Calculated properties

When the Sn_Ga–N_O center in monoclinic Ga2O3 (charge +1, spin 1/2, on the Ga site with 6 O at a mean 2.00 Å and the O site with 3 Ga at a mean 1.87 Å, about Cs symmetry, nucleus: O with 3 Ga at 1.84 to 1.97 Å, 2.91 Å from the atom with the most spin) is calculated with r²SCAN on HSE06 geometries (remark: in a test radical the isotropic part was over 25% off the all-electron value), the isotropic ¹⁷O HFCC is -8.04 MHz and the anisotropic part b of the ¹⁷O hyperfine interaction (A∥ = a_iso + 2b) is -6.43 MHz.
We ran r²SCAN on HSE06 geometries on Os_Al in alpha-Al2O3 (charge +2, spin 3/2, about C3 symmetry, nucleus: O with 4 Al at 1.79 to 1.98 Å, 3.81 Å from the atom with the most spin, mean of 3 alike) (remark: in a test radical the isotropic part was over 25% off the all-electron value) and found that its isotropic ¹⁷O HFCC is -1.30 MHz and its anisotropic part b of the ¹⁷O hyperfine interaction (A∥ = a_iso + 2b) is -0.50 MHz.
When Zn_Ge in argutite (GeO2) (charge 0, spin 1, about Cs symmetry, nucleus: O with 2 Ge at 1.83 Å and 1 Zn at 1.98 Å, 2.81 Å from the atom with the most spin, mean of 2 alike) is calculated with r²SCAN on HSE06 geometries (remark: in a test radical the isotropic part was over 25% off the all-electron value), the isotropic ¹⁷O HFCC is -0.27 MHz and the anisotropic part b of the ¹⁷O hyperfine interaction (A∥ = a_iso + 2b) is 1.30 MHz.
We ran PBEsol on HSE06 geometries on the Vac_Si–P_Si center in zircon-type HfSiO4 (charge 0, spin 1/2, about C1 symmetry, nucleus: O with 1 Si at 1.63 Å and 2 Hf at 2.13 to 2.23 Å, 2.66 Å from the atom with the most spin) and found that its isotropic ¹⁷O HFCC is -7.17 MHz, its anisotropic part b of the ¹⁷O hyperfine interaction (A∥ = a_iso + 2b) is -4.02 MHz and its local spin population from Voronoi analysis is 0.023 electrons.
We ran hybrid DFT (HSE06) on Mn on Hf's site in HfZrO4 (Pc) (polar orthorhombic phase, Hf and Zr in alternate (001) planes, charge +1, spin 2, about C1 symmetry, nucleus: O with 1 Mn at 1.87 Å and 2 Zr at 2.07 to 2.22 Å, 1.87 Å from the atom with the most spin) (remark: a state with opposed spins is lower; the ground state is unsure) and found that its isotropic ¹⁷O HFCC is -0.78 MHz, its anisotropic part b of the ¹⁷O hyperfine interaction (A∥ = a_iso + 2b) is 3.28 MHz, its ¹⁷O NQCC is -4.94 MHz, its asymmetry parameter of the electric-field-gradient (EFG) tensor is 0.53, its local spin population from Voronoi analysis is 0.005 electrons and its net p-electron spin within the atom's projector augmented-wave sphere is -0.008 electrons.
When the Cu_i–S_O center in alpha-quartz SiO2 (P3221, trigonal) (charge 0, spin 1/2, about C1 symmetry, nucleus: O with 2 Si at 1.62 Å, 3.21 Å from the atom with the most spin) is calculated with r²SCAN on HSE06 geometries (remark: this charge is never the stable one; in a test radical the isotropic part was over 25% off the all-electron value), the isotropic ¹⁷O HFCC is -11.4 MHz and the anisotropic part b of the ¹⁷O hyperfine interaction (A∥ = a_iso + 2b) is -0.90 MHz.
We ran DD-PBE0 on HSE06 geometries on the Al_Si–Al_Si center in sinoite (Si2N2O) (charge 0, spin 1, about C1 symmetry, nucleus: O with 2 Si at 1.61 to 1.64 Å, 4.54 Å from the atom with the most spin) and found that its isotropic ¹⁷O HFCC is -5.57 MHz, its anisotropic part b of the ¹⁷O hyperfine interaction (A∥ = a_iso + 2b) is -2.15 MHz, its ¹⁷O NQCC is -5.25 MHz and its local spin population from Voronoi analysis is 0.021 electrons.
When Sc on Hf's site next to Si on Hf's site in monoclinic HfO2 (P21/c) (charge 0, spin 1/2, about C1 symmetry, nucleus: O with 1 O at 2.10 Å and 3 Hf at 2.10 to 2.16 Å, 2.1 Å from the atom with the most spin) is calculated with hybrid DFT (HSE06) (remark: a lower, rearranged state exists), the isotropic ¹⁷O HFCC is -78.5 MHz, the anisotropic part b of the ¹⁷O hyperfine interaction (A∥ = a_iso + 2b) is -75.1 MHz, the ¹⁷O NQCC is -6.02 MHz, the asymmetry parameter of the electric-field-gradient (EFG) tensor is 0.21, the local spin population from Voronoi analysis is 0.452 electrons and the PAW-sphere s spin population of the atom is 0.013 electrons.
We ran hybrid DFT (HSE06) on the N_O–Al_Ti center in anatase (TiO2) (charge +1, spin 1/2, about Cs symmetry, nucleus: O with 3 Ti at 1.92 to 1.99 Å, 3.68 Å from the atom with the most spin, mean of 2 alike) and found that its isotropic ¹⁷O HFCC is -2.11 MHz, its anisotropic part b of the ¹⁷O hyperfine interaction (A∥ = a_iso + 2b) is -1.06 MHz, its ¹⁷O NQCC is -1.21 MHz, its asymmetry parameter of the electric-field-gradient (EFG) tensor is 0.78, its local spin population from Voronoi analysis is 0.006 electrons and its net p-electron spin within the atom's projector augmented-wave sphere is 0.004 electrons.
When Zr_Y in bixbyite Y2O3 (charge 0, spin 1/2, on the Y site with 6 O at a mean 2.28 Å, about C3 symmetry, nucleus: O with 4 Y at 2.25 to 2.32 Å, 5.75 Å from the atom with the most spin, mean of 3 alike) is calculated with DD-PBE0 on HSE06 geometries, the isotropic ¹⁷O HFCC is -2.12 MHz, the anisotropic part b of the ¹⁷O hyperfine interaction (A∥ = a_iso + 2b) is -0.25 MHz, the ¹⁷O NQCC is -1.02 MHz and the local spin population from Voronoi analysis is 0.002 electrons.
When the Y_Zr–Al_Si center in zircon-type ZrSiO4 (charge -1, spin 1/2, about Cs symmetry, nucleus: O with 1 Al at 1.80 Å, 1 Zr at 2.28 Å and 1 Y at 2.30 Å, with the most spin) is calculated with DD-PBE0 on HSE06 geometries, the isotropic ¹⁷O HFCC is -44.2 MHz, the anisotropic part b of the ¹⁷O hyperfine interaction (A∥ = a_iso + 2b) is -129 MHz, the ¹⁷O NQCC is -15.5 MHz and the local spin population from Voronoi analysis is 0.875 electrons.
When Ni_Zr in monoclinic ZrO2 (P21/c, monoclinic) (charge +2, spin 1, about C1 symmetry, nucleus: O with 1 Ni at 1.92 Å and 2 Zr at 2.38 to 2.55 Å, with the most spin) is calculated with r²SCAN on HSE06 geometries (remark: a lower, rearranged state exists; in a test radical the isotropic part was over 25% off the all-electron value), the isotropic ¹⁷O HFCC is -56.4 MHz and the anisotropic part b of the ¹⁷O hyperfine interaction (A∥ = a_iso + 2b) is -58.9 MHz.